{"formula": "Al(CH3CH(CH2)CH3)2(MeCp) adsorbed on Al-terminated D023-ZrAl3(110)", "xc": "optB88-vdW//rev-vdW-DF2", "remark": "the same calculation in rev-vdW-DF2 missed its lab check on binding energies", "harmonic free energy of adsorption at 10 Pa (200 °C) [eV]": 0.11, "harmonic free energy of adsorption at 10 Pa (300 °C) [eV]": 0.42, "harmonic free energy of adsorption at 10 Pa (400 °C) [eV]": 0.74}